Simulation summary

compound & space group & functional & mean Grüneisen constant at 300 K using a machine-learned force field & thermal pressure coefficient at 300 K from a machine-learning potential [MPa/K] & MLIP-predicted coefficient of thermal expansion α$_{a}$ at 300 K [×10⁻⁶ K⁻¹] & α$_{b}$ (300 K, MLIP) [×10⁻⁶ K⁻¹] & coefficient of linear thermal expansion parallel to c at 300 K (machine learning force field) [×10⁻⁶ K⁻¹] \\
\hline
CdHg$_{2}$Li$_{4}$Pd & I4/mmm & a learned potential, quasi-harmonic to first order, on a structure that the potential relaxed and DFT didn't & 2.23 & 5.17 & 47.6 & 47.6 & 20.7 \\